First-principles data

formula, space group, case, theory, result
NbW (010), "Cmme, orthorhombic", 9.1 Å thick layer, PBE, electronic DOS in a window of about ±0.2 eV centered on the Fermi energy 0.931 states/eV per atom
1T-TiSe2, P-3m1, -, LDA, electronic DOS in a window of about ±0.2 eV centered on the Fermi energy 0.327 states/eV per atom; mean magnitude of the group velocity on the Fermi surface 4.245 10⁵ m/s